Computed values

Compound, Space group, Case, Theory, Remark, Result
gas-phase dissociative ionization e⁻ + Si(OMe)2(OEt) → Si(OMe)2 + OEt⁺ (rearranged) + 2 e⁻, -, -, CCSD(T)//ωB97X-D3(BJ), not checked against measurements, thermodynamic threshold energy at 0 K 9.15 eV
isolated molybdenum adatom on the (111) surface of aluminum subjected to 3% tensile biaxial strain, -, -, r2SCAN+rVV10 in VASP, not checked against measurements; functionals disagree on its spin, lowest hopping diffusion barrier 0.290 eV
"hydroxylated monoclinic HfO2(-111), with 2.3 terminal OH and 2.3 bridging OH per nm²", -, "C atom (in C9H24HfN3; bonded to 3 H and N; one of 3 alike) of the adsorbed product of the step O-H* + Hf(NEtMe)4 → O-Hf(NEtMe)3* + HNEtMe, coverage 0.76 per nm²", HSE06 ΔSCF on r2SCAN+rVV10 geometries, not checked against measurements; the product may have lower forms, "C 1s CLS referenced to C bonded to 3 H and N in free Hf(NMeEt)4, average of 4 like atoms -0.10 eV"
bare Ir(111), -, "band of the in-plane vibration of H bonded to three Ir (the higher in wavenumber of 2 such; one mode per cell) at the reacting site before the step F* + H* → HF (earlier: HF dissociates at a bond to H), 1.0 nm² cell", r2SCAN+rVV10, not checked against measurements, out-of-plane IR intensity per cell 0.1 km/mol
O-site F in amorphous In-Ga mixed oxide ([In]:[Ga] = 3:1), -, "at an O site originally bonded to In at 2.14 Å, In at 2.19 Å, In at 2.28 Å", DD-PBE0, a learned potential made the glass; not checked against measurements; one site in one model, "Fermi level, counted upwards from the conduction band minimum, at which the ion takes two electrons and parts into a neutral O vacancy and a distant ion (charge +1) 0.65 eV"
amorphous ternary oxide containing indium and gallium in a mole ratio of 1 to 2, -, "H atom (of a hydroxyl; nearest O at 0.976 and 2.05 Å; its O has Ga at 1.92 Å (which has 4 O), In at 2.13 Å (6 O)) at interstitial H (charge +1; as a hydroxyl; nearest metals Ga at 2.5 Å, In at 2.6 Å, Ga at 2.7 Å, Ga at 2.8 Å and In at 3.2 Å)", HSE06 on r2SCAN geometries, "such values missed their lab check, which had only other elements; a learned potential made the glass", nuclear quadrupole coupling constant C_Q of ²H 0.262 MHz; asymmetry parameter η of the electric field gradient tensor 0.08
alpha-Al2O3, "R-3c, #167", "Ta in an interstitial position (Ta_i), net spin 2 μB at charge +1 and 1 μB at charge 0", DD-r2SCAN, -, total mass-weighted distortion ΔQ (+1/0) 4.82 amu^½ Å; largest shift in atomic position between the relaxed +1 and 0 charge states 0.56 angstrom
amorphous ternary oxide containing gallium and zinc in a mole ratio of 2 to 1, -, "H atom (of a hydroxyl; nearest O at 1.000 and 1.66 Å; its O has Ga at 1.90 Å (which has 4 O), Ga at 1.93 Å (4 O)) at interstitial H (charge +1; as a hydroxyl; nearest metals Ga at 2.4 Å, Zn at 2.5 Å, Ga at 2.5 Å, Ga at 2.6 Å and Zn at 3.3 Å)", LAK on r2SCAN geometries, "such values missed their lab check, which had only other elements; a learned potential made the glass", nuclear quadrupole coupling constant C_Q of ²H 0.191 MHz; asymmetry parameter η of the electric field gradient tensor 0.11